Computed values

With r²SCAN, we obtain for Sn at the coincidence interface of Cu(111) with N-terminated wurtzite AlN(000-1) (one solute atom per 0.72 nm², matched at 13:9 surface cells, rotated by 13.9°, AlN strained by -2.2% and -2.2%) (remark: this method missed its lab check; an idealized interface, with no sites tried inside the AlN; the fracture surfaces are metastable; the conductor would break within itself first) a ΔW_sep per solute atom (Rice-Wang), solute on the Cu fracture surface, negative for embrittlement of -1.08 eV and a ΔW_sep (solute on the Cu fracture surface) of -0.24 J/m2.

Calculations on Cl substituting for Si at the coincidence interface of B20 CoSi(001) with Ti(0001) (one solute atom per 1.15 nm², matched at 6:15 surface cells, rotated by 0°, Ti strained by 3.4% and -0.5%) with RPBE (remark: the same calculation in r2SCAN missed its lab check; an idealized interface, with no sites tried inside the Ti; the partner has distorted; a lower structure may exist; a lower, rearranged form isn't counted; the interface was relaxed in a higher electronic state; the conductor would break within itself first) yield a Rice-Wang ΔW_sep per solute, solute retained on the cleaved CoSi surface (< 0 embrittling) of -1.47 eV.

With GGA-PBEsol, we obtain for Cu substituting for Al at the metastable form of the coincidence interface of RuAl(110) with O-terminated α-quartz SiO2(0001) (1.26 nm² of interface per solute atom, surface cell ratio 10:6, relative rotation 0°, residual SiO2 strain 1.1% / -1%) (remark: the same calculation in r2SCAN missed its lab check; an idealized interface, with no sites tried inside the SiO2; the partner has distorted; the clean interface may be only metastable; the interface was relaxed in a higher electronic state; the conductor would break within itself first; the fracture surfaces are metastable; the bare oxygen-rich face may have a lower form) a Rice-Wang ΔW_sep per solute, solute retained on the cleaved RuAl surface (< 0 embrittling) of -0.62 eV.

Calculations on S at the Σ5 (001) twist grain boundary in fcc Rh (one solute atom per 0.72 nm²) with r²SCAN (remark: only its sign was checked against measurements) yield a ΔW_sep per solute atom (Rice-Wang), solute at the most stable site of either fracture surface, negative for embrittlement of -2.73 eV and a solute-induced change in work of separation, with the solute at its most stable site on either fracture surface of -0.61 J/m2.

With GGA-PBEsol, we obtain for B at the Σ3 (112)[1-10] symmetric tilt grain boundary in bcc Mo (one solute atom per 0.73 nm²) (remark: only its sign in r2SCAN was checked against measurements) a ΔW_sep per solute atom (Rice-Wang), solute at the most stable site of either fracture surface, negative for embrittlement of -0.92 eV.

With r²SCAN, we obtain for Mn at the Ru/TiN coincidence phase boundary, (0001) plane of Ru against the N-terminated (111) plane of TiN (1.01 nm² of interface per solute atom, surface cell ratio 16:13, relative rotation 13.9°, residual TiN strain 0.3% / 0.3%) (remark: this method missed its lab check; an idealized interface, with no sites tried inside the TiN) a ΔW_sep per solute atom (Rice-Wang), solute on the Ru fracture surface, negative for embrittlement of 0.40 eV and a ΔW_sep (solute on the Ru fracture surface) of 0.06 J/m2.

Calculations on Co solute at the Ru(0001)∥BLG coincidence-lattice interface (one solute atom per 0.82 nm², matched at 13:16 surface cells, rotated by 13.9°, graphene strained by -1% and -1%) with rev-vdW-DF2 (remark: the same calculation in r2SCAN missed its lab check; an idealized interface, with no sites tried inside the graphene) yield a ΔW_sep per solute atom (Rice-Wang), solute on the Ru fracture surface, negative for embrittlement of 0.12 eV.

With RPBE, we obtain for Ni-site Cu at the coincidence interface of NiAl(110) on O-terminated α-quartz SiO2(0001) (1.74 nm² of interface per solute atom, surface cell ratio 15:8, relative rotation 30°, residual SiO2 strain 2.9% / 0.8%) (remark: the same calculation in r2SCAN missed its lab check; an idealized interface, with no sites tried inside the SiO2; the partner has distorted; the conductor would break within itself first; the fracture surfaces are metastable; the bare oxygen-rich face may have a lower form) a Rice-Wang ΔW_sep per solute, solute retained on the cleaved NiAl surface (< 0 embrittling) of 0.05 eV.